Calculated properties

We ran r²SCAN on the (10-10) surface of Au-Cu-Sn compound Au5CuSn6 (space group No. 164) (7.5-Å-thick slab) and found that its density of states within about 0.2 eV of the Fermi level is 0.537 states/eV per atom.

When the (10-11) surface of Ag (elemental silver) (space group No. 166) (7.4-Å-thick slab) is calculated with GGA-PBEsol, the density of states within about 0.2 eV of the Fermi level is 0.284 states/eV per atom.

We ran r²SCAN on the (001) surface of In (space group I4/mmm) (13.6 Å film) and found that its density of states within about 0.2 eV of the Fermi level is 0.407 states/eV per atom.

We ran GGA-PBEsol on the (010) surface of Ti2NbN3 (space group Immm) (6.5 Å film) and found that its density of states within about 0.2 eV of the Fermi level is 0.420 states/eV per atom.

When NiAl (nickel monoaluminide) (space group No. 198) is calculated with GGA-PBEsol, the density of states within about 0.2 eV of the Fermi level is 0.304 states/eV per atom.

We ran GGA-PBEsol on the (001) surface of C54 TiSi2 (space group Fddd) (4.3 Å film) and found that its density of states within about 0.2 eV of the Fermi level is 0.778 states/eV per atom.

We ran PW91 on a (111) thin film of Au-Cu compound AuCu3 (thickness ~11 Å, Ag replacing the outermost Cu atoms) (remark: doubtful) and found that its density of states within about 0.2 eV of the Fermi level is 0.365 states/eV per atom.

When the (001) surface of MoFe2B4 (molybdenum iron boride) (space group No. 71) (12.5-Å-thick slab) is calculated with r²SCAN, the density of states within about 0.2 eV of the Fermi level is 0.358 states/eV per atom, the spin polarisation near the Fermi level is -39.85 % and the largest spin moment on one atom is 2.112 μB.